Computed values

We ran DFT (r2SCAN) on Tl₂U₃O₁₄Te₂ in P-1 and found that its atomic volume is 17.8 Å³/atom.

We ran DFT (r2SCAN) on Al₃PdTa₂ in P6₃/mmc and found that its DOS at E_F with SOC is 0.30 per eV per atom.

We ran DFT (r2SCAN) on CuAu5 in P-62m and found that its average atomic basin volume of copper from Bader analysis is 11.7 Å^3 and its average atomic basin volume of gold from Bader analysis is 17.7 Å^3.

When Co₃ZnRb₂F₁₂ in P-1 is calculated with r2SCAN+U, the shortest Co–F bond length is 1.87 angstrom, the shortest Zn–F bond length is 1.96 angstrom and the shortest Rb–F bond length is 2.96 angstrom.

When Sr₂Sb in P4/nmm is calculated with r2SCAN+rVV10, the ab-plane hole mass is 0.85 m₀ and the hole effective mass along the c axis is 0.72 m₀.

When AlPt₄Mg₂Y in R-3m is calculated with DFT (r2SCAN), the spectral width of the indefinite-permittivity range is 0.00 eV and the mean interband ε″ (800–2500 nm) is 48.

When SrCa2F in Fd-3m is calculated with r2SCAN+rVV10, the mean interband ε″ (800–2500 nm) is 19.

We ran DFT (r2SCAN) on GaFeSc in C2/m and found that its net magnetization is 0.61 μ_B/atom.

We ran r2SCAN+rVV10 on C₇H₈O₃ in P-1 and found that its energy separation ΔE to the next valence band is 0.20 eV.

When Mn₄CoCuS₈ in F-43m is calculated with DFT (r2SCAN), the average Bader charge of Cu is 0.63 e, the average Bader charge of Co is 0.88 e, the average Bader charge of Mn is 1.33 e and the average Bader charge of S is -0.86 e.

When Au₂PtBa₃ in Cmmm is calculated with DFT (r2SCAN), the resistivity × MFP, worst axis is 19.9 ×10⁻¹⁶ Ω m².

When germanium(II) sulfide in Fddd is calculated with DFT (r2SCAN), the theoretical density is 4.04 g/cc. In the lab, GeS (amorphous) shows a density of 3.31 g/cm³ (red-brown form, specific gravity).

When AgGa in Pmmn is calculated with DFT (r2SCAN), the unscreened Drude ħω_p is 7.35 eV, the lowest bare plasma energy over all polarisations is 6.83 eV, the lowest volume plasmon energy E_p is 10.97 eV, the −Re(ε)/Im(ε) at a wavelength of 633 nm is 1.2, the solar absorptance at zero transmittance is 22 % and the visible light transmittance of a 10 nm film is 18 %.

When Cu₂SrCsCl₆ in P-1 is calculated with r2SCAN+U+rVV10, the Sr quadrupolar coupling magnitude is 11.0 MHz and the highest NQR transition frequency for Sr is 1.79 MHz.

We ran DFT (r2SCAN) on Ca2[B3O4(OH)4]Cl in P21/c and found that its average atomic basin volume of calcium from Bader analysis is 11.9 Å^3, its average atomic basin volume of hydrogen from Bader analysis is 2.1 Å^3, its average atomic basin volume of boron from Bader analysis is 1.3 Å^3, its average atomic basin volume of oxygen from Bader analysis is 14.4 Å^3 and its average atomic basin volume of chlorine from Bader analysis is 28.8 Å^3.

When Ba₆As₃S in P2₁/c is calculated with r2SCAN+rVV10, the E_form is -1.43 eV/atom.